[HSE06 on r2SCAN+rVV10 geometries] w-AlN:Y with Y at 16.7% of cation sites, (0001) film, in-plane biaxial strain 0%, a single quasi-random Al40Y8N48 configuration (remark: this method missed its lab check): calculated energy gap (counting any defect levels) = 4.65 eV
[HSE06 on r2SCAN+rVV10 geometries] monoclinic (P21/c) ZrO2 with Sc on 12.5% of the cation sites and F on 6.25% of the anion sites, stress-free, one quasi-random Zr28Sc4O60F4 cell (remark: not checked against measurements): calculated energy gap (counting any defect levels) = 5.37 eV
[HSE06 on r2SCAN+rVV10 geometries] wurtzite AlN carrying Hf on the cation sublattice at 8.33% site occupancy and C on the anion sublattice at 8.33% site occupancy, zero external stress, single Al44Hf4C4N44 SQS cell, lowest-lying free (unconstrained) switching path found, 48-f.u. cell: calculated energy gap (at the transition state) = 4.16 eV
[HSE06 on r2SCAN+rVV10 geometries] 180° domain wall on (100) in polar orthorhombic (Pca21) HfO2, unflipped tetragonal pattern, half-cell-shifted polar layers, under -3% (a) and 0% (b) strain orthogonal to the polar axis (remark: not checked against measurements): calculated energy gap (of a single domain, on the supercell's k-mesh) = 6.06 eV, calculated energy gap (with the walls, on the supercell's k-mesh) = 5.98 eV, VBM shift relative to a single domain = 0.07 eV, ΔE_CBM (vs. single domain) = -0.01 eV
[HSE06 on r2SCAN+rVV10 geometries] wurtzite AlN with Ca on 25% of the cation sites and Si on 25% of the cation sites, stress-free, one quasi-random Al24Ca12Si12N48 cell, lowest unconstrained path found for polarization reversal in 48 formula units: calculated energy gap (at the transition state) = 3.45 eV
[LDA] tetragonal (P42/nmc) ZrO2:Mg with Mg at a cation-site fraction of 3.12% and compensating V_O at an O-site fraction of 1.56%, stress-free, Zr31MgO63 SQS supercell, one configuration (remark: not checked against measurements): calculated energy gap (counting any defect levels) = 3.86 eV
[PBEsol] vacancy-compensated Gd-doped Pca2₁ Hf0.5Zr0.5O2, Gd on 6.25% of cation sites and vacancies on 1.56% of O sites, coherent with the (111) plane of the polar phase at +2% biaxial strain, in its own most stable orientation, one SQS supercell (Hf15Zr15Gd2O63) (remark: not checked against measurements; 4f levels left out): calculated energy gap (counting any defect levels) = 3.42 eV
[HSE06 on r2SCAN+rVV10 geometries] zinc blende Al0.67Sc0.33N with In on 4.17% of the cation sites, stress-free, one quasi-random Al30Sc16In2N48 cell (remark: this method missed its lab check): calculated energy gap (counting any defect levels) = 4.04 eV
[HSE06 on r2SCAN+rVV10 geometries] w-Al0.67Sc0.33N:La with La at 16.7% of cation sites, (0001) film, in-plane biaxial strain +1%, a single quasi-random Al24Sc16La8N48 configuration (remark: this method missed its lab check): calculated energy gap (counting any defect levels) = 3.20 eV
[r2SCAN+rVV10] 180° domain boundary on (10-10) in wurtzite ZnO, zigzag inversion domain boundary IDB* (remark: not checked against measurements; small changes of the gap are unreliable): calculated energy gap (of a single domain, on the supercell's k-mesh) = 1.21 eV, calculated energy gap (with the walls, on the supercell's k-mesh) = 1.20 eV, VBM shift relative to a single domain = 0.04 eV, ΔE_CBM (vs. single domain) = 0.03 eV
[r2SCAN+rVV10] 180° domain boundary on (10-10) in wurtzite BeO, zigzag-type domain wall, IDB* configuration, strained biaxially by -2% transverse to the polar axis (remark: not checked against measurements; small changes of the gap are unreliable): calculated energy gap (of a single domain, on the supercell's k-mesh) = 8.84 eV, calculated energy gap (with the walls, on the supercell's k-mesh) = 8.84 eV, VBM shift relative to a single domain = -0.02 eV, ΔE_CBM (vs. single domain) = -0.02 eV
[HSE06] 6.25 cat.% Gd + 3.12 cat.% Ti co-doped tetragonal ZrO2 (P42/nmc) with compensating O vacancies on 1.56% of O sites, stress-free, Zr29Gd2TiO63 SQS supercell, one configuration (remark: not checked against measurements; 4f levels left out): calculated energy gap (counting any defect levels) = 5.40 eV
[HSE06 on r2SCAN+rVV10 geometries] polar orthorhombic (Pca21) Hf0.5Zr0.5O2 with Ge on 6.25% of the cation sites, (001) thin film, in-plane biaxial strain 0%, one Hf15Zr15Ge2O64 quasirandom supercell, homogeneous ferroelectric switching with the path passing through the tetragonal polymorph (remark: the tetragonal structure is distorted): calculated energy gap (at the transition state) = 5.75 eV
[r2SCAN+rVV10] tetragonal P42/nmc ZrO2 with Ti substituting 6.25% of the cations, coherent with the (111) plane of the polar phase at -2% biaxial strain, in its own most stable orientation, one SQS supercell (Zr30Ti2O64) (remark: not checked against measurements): calculated energy gap (counting any defect levels) = 3.85 eV
[HSE06 on r2SCAN+rVV10 geometries] stack of MoSe2, MoSe2 and WSe2 (bottom to top) in AbA BcB CbC stacking, stacking sequence read from the bottom up, capital letters denote anions, lattice-matched by strain (remark: not checked against measurements): calculated energy gap = 1.59 eV
[LDA] a (101) superlattice of rutile TiO2 and ZrO2, 2 and 1 cation planes in turn, stress-free, space group P21/c (remark: not checked against measurements; the rutile cell can't hold a distortion that may lower it): calculated energy gap = 2.15 eV
[HSE06 on r2SCAN+rVV10 geometries] anatase TiO2 with 2 La for Ti and 2 interstitial H in 8 formula units, lowest arrangement found, stress-free, space group P-1 (remark: not checked against measurements; the anatase cell is partly reconstructed): calculated energy gap = 4.17 eV
[HSE06 on r2SCAN+rVV10 geometries] layered hexagonal (held flat) GaN with Y on 8.33% of the cation sites, stress-free, one quasi-random Ga44Y4N48 cell (remark: this method missed its lab check): calculated energy gap (counting any defect levels) = 2.58 eV
[DD-PBE0 on r2SCAN+rVV10 geometries] Ruddlesden-Popper Ca2HfO4, (001) film at +2% biaxial strain, space group Pbca (remark: not checked against measurements): calculated energy gap = 6.62 eV
[LDA] tetragonal (P42/nmc) HfO2:Ba with Ba at a cation-site fraction of 3.12% and compensating V_O at an O-site fraction of 1.56%, coherent with the (111) plane of the polar phase at +3% biaxial strain, in its own most stable orientation, one SQS supercell (Hf31BaO63) (remark: not checked against measurements; the tetragonal cell is distorted, and is tetragonal only on average): calculated energy gap (counting any defect levels) = 4.13 eV
[HSE06 on r2SCAN+rVV10 geometries] 180° domain boundary on (11-20) in wurtzite MgS, inversion domain boundary running along the armchair direction (remark: not checked against measurements; small changes of the gap are unreliable): calculated energy gap (of a single domain, on the supercell's k-mesh) = 4.52 eV, calculated energy gap (with the walls, on the supercell's k-mesh) = 4.46 eV, VBM shift relative to a single domain = 0.08 eV, ΔE_CBM (vs. single domain) = 0.02 eV
[PBEsol] orthorhombic ZrO2 (space group Pbca, antipolar), epitaxially strained to the (001) plane of the polar phase at +1% biaxial strain, in its own lowest-energy orientation (remark: not checked against measurements): calculated energy gap = 3.79 eV
[DD-PBE0 on r2SCAN+rVV10 geometries] rutile TiO2 with 1 Ti replaced by Ga and 1 by Ta in a supercell of 8 formula units, most stable configuration found, cell and ions fully relaxed, Cm symmetry (remark: not checked against measurements): calculated energy gap = 3.34 eV
[HSE06 on r2SCAN+rVV10 geometries] LaAlO3 (perovskite), (111)-oriented film under -2% biaxial strain, space group C2/m (remark: not checked against measurements; its symmetry isn't settled): calculated energy gap = 5.13 eV